* Zr grown pseudomorphically on the clean MgO(100) surface: r²SCAN+rVV10 epitaxial strain relative to fcc (100) at the same volume per atom (positive = tensile) -7.4 %
* Si + Sc system (two neutral atoms in free space), lowest state found, impact parameter b = 0, vs. Ecm: scalar-relativistic MP2 (remark: not checked against measurements) minimum interatomic separation R_min in a collision at 1 eV 1.787 Å, minimum interatomic separation R_min in a collision at 3 eV 1.670 Å, minimum interatomic separation R_min in a collision at 10 eV 1.444 Å, minimum interatomic separation R_min in a collision at 30 eV 1.202 Å, minimum interatomic separation R_min in a collision at 100 eV 0.938 Å, minimum interatomic separation R_min in a collision at 300 eV 0.668 Å
* clean (100) surface of TiN, reaction WCl5 → WCl4* + Cl* at a full inhibitor layer of bis(dimethylamino)dimethylsilane (bound by SiMe2(NMe2)2 → SiC4H12N* + C2H6N*; 1.1 per nm²), less one molecule per cell,, 1.78 nm² slab cell, gas phase at 10 Pa: transition-state theory on optB88-vdW//r²SCAN+rVV10 (remark: not checked against measurements; its electronic state is in doubt; with estimated vibrations) Arrhenius parameter Ea for the rate constant from the adsorbed state at 400 °C 0.91 eV, log10 of the forward rate constant from the adsorbed state (s⁻¹) at 400 °C 6.4, log10 kr (reverse reaction, kr in s⁻¹) at 400 °C 5.6, lg(rf / s⁻¹) per site, reverse reaction excluded, T = 400 °C 4.0
* freestanding (100)-oriented cubic Fm-3m ZrO₂ thin film with a thickness of 5 cation layers, no adsorbates, symmetry imposed: r²SCAN+rVV10 (remark: not checked against measurements; keeps its phase only while its symmetry is held; the k-mesh can miss a band edge) mean ionization potential (IP) of the top and bottom surfaces 7.45 eV, Eea averaged over the two sides 3.95 eV, calculated VBM–CBM gap (counting any surface states) 3.5 eV
* the gas-phase dissociation PbH3⁻ → PbH2 + H⁻: ωB97M-V//ωB97X-D3(BJ) (remark: not checked against measurements) dissociation energy at 0 K 2.75 eV
* P42/nmc tetragonal HfO₂ containing 12.5% lanthanum and 12.5% niobium on the metal sites, zero stress, one Hf₂₄La₄Nb₄O₆₄ special quasirandom structure (SQS): hybrid DFT (HSE06) (remark: not checked against measurements; the tetragonal cell is distorted, and is tetragonal only on average) one third of the trace of the optical dielectric tensor 4.49
* reaction of H₃O⁺(aq) with the SiO₂ model cluster Si(OH)F₂-OSiH₃ that hydrolyzes the Si–O bond, associative pathway, 3 additional explicit waters, etchant concentration 1 mol/L: PBE0-D3(BJ)/SMD//B3LYP-D4 (remark: this method missed its lab check; the change with temperature is unreliable; probably too high, as the hydronium must stay beside the bond) lg(k/s⁻¹) per bond from Eyring theory at 80 °C and c(etchant) = 1 mol/L 0.5, lg(k/s⁻¹) per bond from Eyring theory at 160 °C and c(etchant) = 1 mol/L 0.8
* the gas-phase ion-pair formation e⁻ + ZnMe(OEt) → Zn(OEt)⁻ + CH3⁺ + e⁻: ωB97M-V//ωB97X-D3(BJ) (remark: not checked against measurements) reaction threshold energy from thermochemistry at 0 K 11.27 eV
* monoclinic HfO2 [P21/c], Ba on Hf's site next to Si on Hf's site, charge -2, C1 symmetry, local vibrational mode: the highest of 2, mainly a stretch of O-Si: DFT (r2SCAN) mode kinetic energy fraction on O at 1.67 Å from the defect's Si 0.74, mode kinetic energy fraction on the defect Si 0.13, mode kinetic energy fraction on O at 1.88 Å from the defect's Si 0.03, mode kinetic energy fraction on O at 1.64 Å from the defect's Si 0.02
* bcc molybdenum, diffusion of the Cu_Mo-V_Mo complex, path: the lowest for long-range travel: DFT (PBEsol) (remark: this method missed its lab check) migration volume (positive if pressure raises the barrier) -0.5 Å³, strain derivative of the migration barrier for biaxial strain in the (110) plane (tensile positive), minimum over orientations -39 meV/%, rate of change of the diffusion barrier with equibiaxial tensile strain in the (110) plane, highest value over orientations 51 meV/%, minimum strain derivative of the migration barrier over orientations, uniaxial stress along [100] (tensile strain positive) -13 meV/%, largest (most positive) strain coefficient of the migration energy among orientations, under uniaxial tension along [100] 13 meV/%
* MeOH adsorbed on bare NiAl(110), coverage 1.08 per nm², intact: RPBE shortest O_ads–Al_surf bond distance 2.13 Å
* diffusion of the Si self-interstitial along the coincidence interface of Si-terminated CoSi2(111) with Ta-terminated WC-type TaN(0001), commensurate 7:12 interface supercell, rotated 10.9°, TaN strained -2.2%/-2.2%: RPBE (remark: the same calculation in r2SCAN missed its lab check; an idealized interface; may depend on the cell's width; the defect's lowest form includes an antisite, and might come apart) lowest-direction migration energy relative to bulk -1.02 eV, migration barrier in the easiest direction minus the bulk's, plus the segregation energy -1.96 eV
* the gas-phase ion-pair formation e⁻ + MoOCl3 → MoCl3⁺ + O⁻ + e⁻: r²SCAN-D4//ωB97X-D3(BJ) (remark: not checked against measurements) reaction threshold energy from thermochemistry at 0 K 13.58 eV
* H interstitial near the o-Hf₀.₅Zr₀.₅O₂(100)/a-SiO₂ interface, 4.1 Å into the orthorhombic Hf0.5Zr0.5O2 from interface 1, bonded to 1 O at charge +1, bonded to 1 Hf + 1 Zr at charge -1: hybrid DFT (HSE06) (remark: one site in one model; the H stays a proton, with its electrons on the stack's own atoms) net spin polarization N↑ − N↓ in charge state 0 1 Bohr magnetons, H–O bond length, the shortest bond of the H atom, in charge state 0 1.003 Å, IAO charge of the H atom, charge state 0 0.29 e, highest Hirshfeld atomic spin density, on Zr, q = 0 0.40 Bohr magnetons
* rearranged form of amorphous Al2O3 with OH, after replacing 5.4 OH per nm² by F, reaction OH(surface) + 1/2 F2(g) → F(surface) + 1/2 O2(g) + 1/2 H2(g), 1.11 nm² cell: HSE06//r²SCAN+rVV10 (remark: not checked against measurements; a rebuilt layer, which a real surface needn't reach; one patch of a glass that a learned potential made) integral reaction energy at this coverage, averaged from zero coverage -0.75 eV
* Zn(iPr-amd)(C2H5) adsorbed on Co(0001), iPr-amd: N,N'-diisopropylacetamidinate: rev-vdW-DF2 (remark: this method missed its lab check on binding energies) adsorption Gibbs free energy ΔG_ads(T, p) at T = 200 °C and p = 10 Pa, harmonic approximation -0.60 eV, adsorption Gibbs free energy ΔG_ads(T, p) at T = 300 °C and p = 10 Pa, harmonic approximation -0.26 eV, adsorption Gibbs free energy ΔG_ads(T, p) at T = 400 °C and p = 10 Pa, harmonic approximation 0.07 eV
* gas-phase dissociative ionization e⁻ + MoO2MeCl → MoO2Cl + CH3⁺ + 2 e⁻: ωB97M-V//ωB97X-D3(BJ) (remark: not checked against measurements) reaction threshold energy from thermochemistry at 0 K 12.66 eV
* the gas-phase reaction AsH2(SiH3) → AsH + SiH4: ωB97M(2)//PBE0-D3(BJ) (remark: not checked against measurements) heat of reaction at 298 K (ΔH, negative if exothermic) 181.4 kJ/mol
* uncovered (0001) face of ruthenium, band of the C-H stretch of CH3 bonded to N (the higher in wavenumber of 2 such; 2 modes per cell) at the reacting site before the step NMe2* + H* → HNMe2 (earlier: HNMe2 dissociates at a bond to H), cell area 1.0 nm²: DFT (PBEsol) (remark: such values missed their lab check in r2SCAN+rVV10) intensity-weighted average harmonic wavenumber 2912 cm^-1
* polar orthorhombic (space group No. 29, Pca2_1) Hf₀.₅Zr₀.₅O₂ containing Mo on 12.5% of cation sites and compensating cation-site vacancies on 6.25% of cation sites, zero stress, one Zr₁₄Hf₁₂Mo₄O₆₄ special quasirandom structure (SQS): r²SCAN+rVV10 (remark: not checked against measurements; uncertain, as one strain is very soft) Hill average of the bulk modulus, KH 138 GPa, Hill-averaged shear modulus 58 GPa
* amorphous InGaZnO₄, O atom (neighbours Zn at 1.94 Å (which has 5 O), Ga at 1.95 Å (5 O), Ga at 2.02 Å (5 O), Zn at 2.08 Å (5 O)), quenched, defect-free, sample ID 6, 1 eV broadening applied, energy calibrant: measured ZnO peak: r²SCAN with a full core hole (remark: such values missed their lab check; a learned potential made the glass) O K-edge absorption onset at a cross section of 0.25 Mb 532.67 eV, O K-edge XAS centroid (528–548 eV) 539.11 eV, location of the 1st of 3 maxima in the O K-edge absorption cross-section 534.9 eV, O K-edge NEXAFS peak energy (2nd peak out of 3) 540.0 eV, O K-edge photoabsorption peak location (no. 3 of 3) 541.4 eV
* In–N bond rupture by aqueous H₃PO₄ attack on the [In(OH)₃–NH₂]⁻ cluster used to model InN in alkali, extra explicit waters: 3, etchant: 1 M, path: new group binds to the metal first: PBE0-D3(BJ)/SMD//B3LYP-D4 (remark: this method missed its lab check; includes the metal's uptake of water; the metal may hold too few waters) G(reactant complex) − G(separated reactants) at 25 °C -124.0 kJ/mol, Gibbs energy of activation Δ‡G for TS1 measured from the isolated reactants (formation of the In-O bond, 25 °C) -108.8 kJ/mol, intermediate free energy referenced to the free reactants (bond not yet broken, entering group other than water bonded to the metal, 25 °C) -137.5 kJ/mol, Gibbs free energy change ΔG on going from the separated reactants to the second TS (In–N scission) at 25 °C -89.3 kJ/mol, relative free energy of the product complex (PC) at 25 °C, with the sum of the isolated reactants set to zero -115.8 kJ/mol
* (010) surface of fluorinated β-Ga₂O₃, 11.6 F atoms/nm², reaction Ga(SCH3)2* + F* → Ga vacancy + GaF(SCH3)2(g) at a top Ga atom (originally bonded to 3 F and 2 O), 1.37 nm² surface cell: r²SCAN+rVV10 (remark: not checked against measurements; a state may be metastable; the surface is metastable, as it has a lower form) desorption energy (E_des) of the etch product 5.56 eV
* clean, fully strained Si₀.₅Ge₀.₅(001)-2×1, lattice-matched in plane to Si (strain −2.0%), reaction GeH4(g) → GeH3* + H* (dissociative adsorption) at the two atoms of one dimer (bare Si and bare Si), 2.36 nm² surface cell: HSE06-D3(BJ)//r²SCAN+rVV10 (remark: r2SCAN+rVV10 missed its lab check on barriers; one random arrangement of the alloy) forward reaction barrier from the adsorbed state 0.59 eV, apparent activation energy (TS relative to the separated reactants) -0.10 eV, activation energy of the reverse reaction 2.27 eV, overall activation energy, largest rise from any state to a later one 0.59 eV